Computed values

formula & case & theory & remark & lower limit of log_10[R$_{uptake}$(Ru(0001))/R$_{uptake}$(SiOCH)] at 150 °C & upper limit of the common logarithm of the uptake rate on Ru(0001) divided by that on SiOCH, 150 °C \\
\hline
bare Ru(0001) vs. methylated a-SiO$_{2}$ as a SiOCH model (2.8 nm⁻² Si-CH$_{3}$, 1.4 nm⁻² OH) & initial uptake of bis(ethylcyclopentadienyl)ruthenium after the inhibitor trimethoxy(propyl)silane (100 Pa; a layer with a one-molecule gap in each cell wherever it stays), precursor pressure at the surface 10 Pa & transition-state theory on rev-vdW-DF2//r²SCAN+rVV10 (no better than guessing on published processes) & this method missed its lab check on sticking probabilities; first steps on ideal surfaces, not a film's selectivity; one patch of a glass that a learned potential made; the limits are for a further step that takes 1 s or no time; the slab may have a lower form; this approach missed its lab check on selectivity; uptake on SiOCH may be too high & 19.1 & 22.0 \\